Calculated properties

| crystal | symmetry | functional | interband ε2 at 3 eV | interband ε2 at 5 eV |
|---|---|---|---|---|
| Ba3Zn2Sb2As2 | No. 12 | r2SCAN+rVV10 | 13 | 7.5 |
| Hf-Pd-Ga compound Hf3Pd12Ga | No. 123 | r2SCAN meta-GGA | 22 | 8.1 |